Computed values

* lead oxide (PbO₂) (space group P2₁/m): r²SCAN+rVV10 electrons per atom (filled shells, Pb 6s) 1.5, band centre from the valence band top (filled shells, Pb 6s) -6.07 eV, electrons per atom (filled shells, Pb 6p) 1.0, band centre from the valence band top (filled shells, Pb 6p) -2.60 eV, electrons per atom (filled shells, O 2p) 4.5, band centre from the valence band top (filled shells, O 2p) -3.12 eV
* magnesium platinum antimonide (Mg₄Pt₅Sb₄) (space group R3m): r²SCAN electrons per atom (filled shells, Pt 5d) 9.3, band centre from the Fermi level (filled shells, Pt 5d) -3.63 eV, electrons per atom (filled shells, Sb 5s) 1.7, band centre from the Fermi level (filled shells, Sb 5s) -9.96 eV, electrons per atom (filled shells, Sb 5p) 3.8, band centre from the Fermi level (filled shells, Sb 5p) -4.00 eV